Computed values

## GaNi$_3$ [I4/mmm, tetragonal], -0.75% uniaxial deformation along [110]
DFT (r2SCAN) results
computed E$_{gap}$: 0.00 eV
measured: unstrained GaNi3 (Cu3Au type, Pm-3m): band gap = 0 eV (a metal, no gap)

## CuBaSeF [P4/nmm, tetragonal]
PET-OMAD-S (machine-learned potential) results
V/N: 19.7 Å³/atom

## ZnIrCa$_2$C [P4/mmm, tetragonal], under 5 GPa pressure
DFT (LDA) results
DOS near E$_F$ (about ±0.2 eV): 0.444 states/eV per atom

## Sc$_4$CSeS$_2$ [P-1, triclinic], +2.4% biaxial strain parallel to (001)
DFT (r2SCAN) results
V/N: 17.7 Å³/atom